Computed values

According to AK13, SrAg2Se2 (P-3m1) has a harmonic mean of the directional hole effective masses of 0.511 m0. At the r2SCAN meta-GGA level, NbIrPb (F-43m) (remark: doubtful) shows a harmonic mean of the directional hole effective masses of 0.688 m0. According to HSE06 hybrid DFT, CuAgCd2Ga2Se6 (P1) (remark: doubtful) has a harmonic mean of the directional hole effective masses of 0.271 m0. According to r2SCAN meta-GGA, LaBiO2S (P21/m) (remark: doubtful) has a harmonic mean of the directional hole effective masses of 1.428 m0.